[r²SCAN with HSE06 band edges] monoclinic Cd2P6O17 [P21/c, No. 14], v_{O} defect, Wyckoff position 2a (0, 0, 0) (remark: further charges may be stable; By its imaginary polar vibration the perfect crystal would distort at 0 K, and these numbers are for the undistorted form): (2+/0) thermodynamic transition level above the valence band edge = 2.75 eV, (2+/0) thermodynamic transition level below the conduction band edge = 3.69 eV